## ZrN (Fm-3m, No. 225), bismuth impurity atoms dissolved, Δμ_i ≤ 0 and vacancy E_f ≥ 0 as the only bounds on the rich limits, no limits from other compounds
RPBE on r²SCAN geometries results
remark: the same calculation in r2SCAN missed its lab check
equilibrium E_a for Zr-vacancy-assisted diffusion from the ground-state site, Zr-rich: 5.62 eV
Q (V_N mechanism, equilibrium, Zr-rich, from the most stable site): 3.77 eV
Q (V_Zr mechanism, equilibrium, N-rich, from the most stable site): 3.65 eV
equilibrium E_a for N-vacancy-assisted diffusion from the ground-state site, N-rich: 9.68 eV